Calculated properties

GGA-PBE predicts that a sheet of ordered TiCl1.5Br1.5 has a largest spin moment on one atom of 0.789 μB.